{"formula": "IrSbAs", "sg": "P21/c", "case": "(110) surface, 8.5 Å film", "xc": "r2SCAN+D3(BJ)-ATM", "surface energy [J/m²]": 1.85}